According to PBEsol, F6MnTi (P-1, No. 2) (-3% biaxial strain in (010), no Poisson relaxation) has a largest local magnetic moment (spin contribution) of 4.242 Bohr magnetons, a strain-induced change in total energy of 5.000 meV/atom and an average in-plane stress (tensile positive) of -2.040 GPa.